Calculated properties

Within GFN1-xTB (tight binding), Pd substituting for Pt in 1T-PtS2 in P-3m1 (11.1% Pd) (remark: doubtful: it relaxed to a cell whose proportions differ from the given one's by over 8%) is found to have a computed HOMO-LUMO energy gap ΔE_HL of 0.000 eV.
The neutral Sb_{Bi} defect in Y4Sb3Bi in Pm-3m (periodic cell with 32 atoms) was studied in r2SCAN+rVV10, where its computed HOMO-LUMO energy gap ΔE_HL equals 0.000 eV.
Within HSE06 hybrid DFT, a vanadium dopant on a silicon site in 3C-SiC in F-43m (dopant: V, 6.25%) is found to have a computed HOMO-LUMO energy gap ΔE_HL of 1.096 eV, a net spin magnetization integrated over the cell of 1 μB and a highest spin moment of any atom of 1.023 μB.
The Al_{C} defect in 3R beta-CuCNS (1/13 substitution) was studied in HSE06 hybrid DFT, where its computed HOMO-LUMO energy gap ΔE_HL equals 1.689 eV, its net spin magnetization integrated over the cell equals 1 μB and its highest spin moment of any atom equals 0.461 μB.
BiAgBa in P63/mmc was studied in HSE06 hybrid DFT, where its computed HOMO-LUMO energy gap ΔE_HL equals 0.000 eV.
A 2D form of ordered Hf0.6Zr0.4S1.8Te0.2 was studied in optB88-vdW, where its computed HOMO-LUMO energy gap ΔE_HL equals 0.097 eV.
The In_{Ge} defect (site 7 of 9) in ordered Sn0.25Ge0.5625Si0.1875 in P1 (1/18 substitution) was studied in r2SCAN+rVV10, where its computed HOMO-LUMO energy gap ΔE_HL equals 0.000 eV.
Within HSE06 hybrid DFT, the neutral Sb_{Ga} defect (site 1 of 3) in Al2Ga3InSb6 in C2 (periodic cell with 36 atoms) is found to have a computed HOMO-LUMO energy gap ΔE_HL of 0.152 eV.
The Ge_{Cd} defect in stannite CdCu2SiTe4 in I-42m (1/4 substitution) was studied in r2SCAN meta-GGA, where its computed HOMO-LUMO energy gap ΔE_HL equals 0.000 eV.
Within DFT (PBEsol), the neutral Vac_{As} defect in Bi3AsS3 in P21/m (periodic cell with 28 atoms) is found to have a computed HOMO-LUMO energy gap ΔE_HL of 0.000 eV.
S substituting for Br in Ba2H3Br in P-3m1 (1 in 9) was studied in DFT (PBEsol), where its computed HOMO-LUMO energy gap ΔE_HL equals 0.000 eV.
Al substituting for Zn in La2ZnCrO6 in R-3 (1 in 4) was studied in r2SCAN0, where its computed HOMO-LUMO energy gap ΔE_HL equals 2.670 eV, its net spin magnetization integrated over the cell equals 9 μB and its highest spin moment of any atom equals 2.558 μB.